tolbachite (CuCl2) (#12), ultrathin sheet, 2L
functional: DFT (LDA)
largest spin moment on one atom: 0.000 μB